According to DFT-r2SCAN, Ti2CrSi2 [#127] has a per-atom electron population of the occupied Ti(3d) states of 3.0, a titanium 3d band centre (filled states only, Fermi level at zero) of -2.09 eV, a per-atom electron population of the occupied Cr(3d) states of 5.2, a chromium 3d band centre (filled states only, Fermi level at zero) of -1.90 eV, a per-atom electron population of the occupied Si(3p) states of 3.0 and a silicon 3p band centre (filled states only, Fermi level at zero) of -3.72 eV. At the r2SCAN+U level, Pb2InNpBr8 [P2/m] shows a per-atom electron population of the occupied Np(6d) states of 1.7, a per-atom electron population of the occupied Np(5f) states of 4.2, an occupied Np 5f band centre relative to the VBM of -0.63 eV, a per-atom electron population of the occupied Br(4p) states of 5.4 and an occupied Br 4p band centre relative to the VBM of -2.57 eV. According to DFT-r2SCAN, Ti4V2C3S3 [C2/c] has a per-atom electron population of the occupied S(3p) states of 4.6 and a sulfur 3p band centre (filled states only, Fermi level at zero) of -5.26 eV. At the r2SCAN+rVV10 level, Sc(NH3)2Br3 [#2] shows a per-atom electron population of the occupied Br(4p) states of 5.5 and an occupied Br 4p band centre relative to the VBM of -1.18 eV. According to r2SCAN+rVV10, KCuZrTe2Se [#63] has a per-atom electron population of the occupied Te(5s) states of 1.8, a tellurium 5s band centre (filled states only, Fermi level at zero) of -11.39 eV, a per-atom electron population of the occupied Te(5p) states of 4.7, a tellurium 5p band centre (filled states only, Fermi level at zero) of -2.88 eV, a per-atom electron population of the occupied Se(4p) states of 4.8 and a selenium 4p band centre (filled states only, Fermi level at zero) of -3.72 eV. According to DFT-r2SCAN, Y2CoRuSi2 [#115] has a per-atom electron population of the occupied Si(3p) states of 3.0 and a silicon 3p band centre (filled states only, Fermi level at zero) of -3.23 eV. At the DFT-r2SCAN level, Y2Rh3PtSi4 [P-4m2] shows a per-atom electron population of the occupied Y(4d) states of 2.1, an yttrium 4d band centre (filled states only, Fermi level at zero) of -2.77 eV, a per-atom electron population of the occupied Rh(4d) states of 8.4, a rhodium 4d band centre (filled states only, Fermi level at zero) of -3.29 eV, a per-atom electron population of the occupied Pt(5d) states of 8.9 and a platinum 5d band centre (filled states only, Fermi level at zero) of -4.57 eV. According to DFT-r2SCAN, Rb2K2Sb2O5 [#8] has a per-atom electron population of the occupied Sb(5p) states of 1.8, an occupied Sb 5p band centre relative to the VBM of -2.78 eV, a per-atom electron population of the occupied O(2p) states of 5.1 and an occupied O 2p band centre relative to the VBM of -1.77 eV. At the DFT-r2SCAN level, CsCaScF6 [#74] shows a per-atom electron population of the occupied Cs(5p) states of 6.0, an occupied Cs 5p band centre relative to the VBM of -4.85 eV, a per-atom electron population of the occupied Sc(3d) states of 1.0, an occupied Sc 3d band centre relative to the VBM of -2.24 eV, a per-atom electron population of the occupied F(2p) states of 5.7 and an occupied F 2p band centre relative to the VBM of -1.28 eV. At the DFT-r2SCAN level, KRhP4O12 [#12] shows a per-atom electron population of the occupied K(3p) states of 6.0, an occupied K 3p band centre relative to the VBM of -11.52 eV, a per-atom electron population of the occupied Rh(4d) states of 7.2, an occupied Rh 4d band centre relative to the VBM of -1.99 eV, a per-atom electron population of the occupied P(3p) states of 1.0 and an occupied P 3p band centre relative to the VBM of -6.72 eV. At the r2SCAN+rVV10 level, ZnC4N4H2S6 [#60] shows a per-atom electron population of the occupied Zn(3d) states of 10, an occupied Zn 3d band centre relative to the VBM of -6.09 eV, a per-atom electron population of the occupied C(2p) states of 2.2, an occupied C 2p band centre relative to the VBM of -5.65 eV, a per-atom electron population of the occupied N(2p) states of 3.3 and an occupied N 2p band centre relative to the VBM of -6.04 eV. At the r2SCAN+rVV10 level, Bi2OS2 [Ibam] shows a per-atom electron population of the occupied S(3p) states of 4.7 and an occupied S 3p band centre relative to the VBM of -1.86 eV. According to r2SCAN+rVV10, C7H3F3O2 [P21/c] has a per-atom electron population of the occupied C(2p) states of 2.5, an occupied C 2p band centre relative to the VBM of -5.04 eV, a per-atom electron population of the occupied H(1s) states of 0.6, an occupied H 1s band centre relative to the VBM of -6.04 eV, a per-atom electron population of the occupied O(2p) states of 4.7 and an occupied O 2p band centre relative to the VBM of -3.90 eV. According to r2SCAN+rVV10, TlAgCeCl6 [P-31c] has a per-atom electron population of the occupied Ce(4f) states of 1.0, an occupied Ce 4f band centre relative to the VBM of -1.74 eV, a per-atom electron population of the occupied Cl(3p) states of 5.4 and an occupied Cl 3p band centre relative to the VBM of -2.53 eV. At the DFT-r2SCAN level, Sr2Cu4AuGe3 [#115] shows a per-atom electron population of the occupied Ge(4p) states of 3.6 and a germanium 4p band centre (filled states only, Fermi level at zero) of -2.66 eV. At the r2SCAN+U level, AlVAsO6 [#102] shows a per-atom electron population of the occupied Al(3p) states of 0.6, an occupied Al 3p band centre relative to the VBM of -4.90 eV, a per-atom electron population of the occupied V(3d) states of 2.9, an occupied V 3d band centre relative to the VBM of -2.86 eV, a per-atom electron population of the occupied As(4s) states of 0.7 and an occupied As 4s band centre relative to the VBM of -10.18 eV. According to r2SCAN+U, Mn3Ta2O8 [#88] has a per-atom electron population of the occupied Mn(3d) states of 5.2, an occupied Mn 3d band centre relative to the VBM of -2.50 eV, a per-atom electron population of the occupied Ta(5d) states of 2.3, an occupied Ta 5d band centre relative to the VBM of -5.04 eV, a per-atom electron population of the occupied O(2p) states of 5.0 and an occupied O 2p band centre relative to the VBM of -3.70 eV. According to r2SCAN+rVV10, K2ZnCl4 [Pna21] has a per-atom electron population of the occupied K(3p) states of 6.0, an occupied K 3p band centre relative to the VBM of -11.50 eV, a per-atom electron population of the occupied Zn(3d) states of 10, an occupied Zn 3d band centre relative to the VBM of -4.86 eV, a per-atom electron population of the occupied Cl(3p) states of 5.7 and an occupied Cl 3p band centre relative to the VBM of -1.22 eV. According to r2SCAN+U+rVV10, CrCl3·6H2O [C2/c] has a per-atom electron population of the occupied Cr(3d) states of 4.1, an occupied Cr 3d band centre relative to the VBM of -2.05 eV, a per-atom electron population of the occupied O(2p) states of 5.0, an occupied O 2p band centre relative to the VBM of -5.05 eV, a per-atom electron population of the occupied H(1s) states of 0.4 and an occupied H 1s band centre relative to the VBM of -7.67 eV. According to DFT-r2SCAN, perite PbBiO2Cl has a per-atom electron population of the occupied Pb(6s) states of 1.9, an occupied Pb 6s band centre relative to the VBM of -5.36 eV, a per-atom electron population of the occupied Pb(6p) states of 1.0, an occupied Pb 6p band centre relative to the VBM of -2.74 eV, a per-atom electron population of the occupied Bi(6s) states of 1.7 and an occupied Bi 6s band centre relative to the VBM of -8.37 eV. According to r2SCAN+rVV10, GaSn2Bi [#123] has a per-atom electron population of the occupied Sn(5p) states of 2.2, a tin 5p band centre (filled states only, Fermi level at zero) of -3.40 eV, a per-atom electron population of the occupied Bi(6s) states of 1.8, a bismuth 6s band centre (filled states only, Fermi level at zero) of -10.75 eV, a per-atom electron population of the occupied Bi(6p) states of 2.9 and a bismuth 6p band centre (filled states only, Fermi level at zero) of -3.14 eV. At the r2SCAN+rVV10 level, Ce4Sb3 [#220] shows a per-atom electron population of the occupied Sb(5p) states of 3.6 and an antimony 5p band centre (filled states only, Fermi level at zero) of -2.62 eV. At the DFT-r2SCAN level, YSi [Pnma] shows a per-atom electron population of the occupied Y(4d) states of 2.2, an yttrium 4d band centre (filled states only, Fermi level at zero) of -2.08 eV, a per-atom electron population of the occupied Si(3p) states of 3.0 and a silicon 3p band centre (filled states only, Fermi level at zero) of -3.04 eV. At the DFT-r2SCAN level, YAgAu [#107] shows a per-atom electron population of the occupied Y(4d) states of 2.3, an yttrium 4d band centre (filled states only, Fermi level at zero) of -2.64 eV, a per-atom electron population of the occupied Ag(4d) states of 9.8, a silver 4d band centre (filled states only, Fermi level at zero) of -5.22 eV, a per-atom electron population of the occupied Au(5d) states of 9.6 and a gold 5d band centre (filled states only, Fermi level at zero) of -4.88 eV. At the DFT-r2SCAN level, Ba5Ga5Si [#187] shows a per-atom electron population of the occupied Si(3p) states of 4.2 and a silicon 3p band centre (filled states only, Fermi level at zero) of -0.96 eV. According to DFT-r2SCAN, YAg4In [F-43m] has a per-atom electron population of the occupied Y(4d) states of 2.1, an yttrium 4d band centre (filled states only, Fermi level at zero) of -2.54 eV, a per-atom electron population of the occupied Ag(4d) states of 9.8, a silver 4d band centre (filled states only, Fermi level at zero) of -5.02 eV, a per-atom electron population of the occupied In(5s) states of 1.3 and an indium 5s band centre (filled states only, Fermi level at zero) of -5.63 eV. According to DFT-r2SCAN, TaVCoPt [Pmmm] has a per-atom electron population of the occupied Pt(5d) states of 8.8 and a platinum 5d band centre (filled states only, Fermi level at zero) of -4.60 eV. At the DFT-r2SCAN level, Mg6Pd3Ag [#11] shows a per-atom electron population of the occupied Pd(4d) states of 9.7, a palladium 4d band centre (filled states only, Fermi level at zero) of -3.15 eV, a per-atom electron population of the occupied Ag(4d) states of 9.9 and a silver 4d band centre (filled states only, Fermi level at zero) of -5.33 eV. At the DFT-r2SCAN level, ScIrGa4 [#63] shows a per-atom electron population of the occupied Sc(3d) states of 1.8, a scandium 3d band centre (filled states only, Fermi level at zero) of -2.14 eV, a per-atom electron population of the occupied Ir(5d) states of 8.1, an iridium 5d band centre (filled states only, Fermi level at zero) of -3.17 eV, a per-atom electron population of the occupied Ga(4s) states of 1.1 and a gallium 4s band centre (filled states only, Fermi level at zero) of -6.68 eV. According to r2SCAN+rVV10, La4RuCl5 [#12] has a per-atom electron population of the occupied La(5d) states of 1.8, a lanthanum 5d band centre (filled states only, Fermi level at zero) of -2.83 eV, a per-atom electron population of the occupied La(4f) states of 0.2, a lanthanum 4f band centre (filled states only, Fermi level at zero) of -2.79 eV, a per-atom electron population of the occupied Ru(4d) states of 7.2 and a ruthenium 4d band centre (filled states only, Fermi level at zero) of -2.37 eV. According to r2SCAN+U, Cu4MgGa2Al2O4(AsO4)4 [#1] has a per-atom electron population of the occupied O(2p) states of 5.1 and an oxygen 2p band centre (filled states only, Fermi level at zero) of -5.13 eV. According to DFT-r2SCAN, Y3AgIn2 [#123] has a per-atom electron population of the occupied Y(4d) states of 2.1, an yttrium 4d band centre (filled states only, Fermi level at zero) of -1.95 eV, a per-atom electron population of the occupied Ag(4d) states of 9.7, a silver 4d band centre (filled states only, Fermi level at zero) of -5.23 eV, a per-atom electron population of the occupied In(5s) states of 1.2 and an indium 5s band centre (filled states only, Fermi level at zero) of -5.80 eV.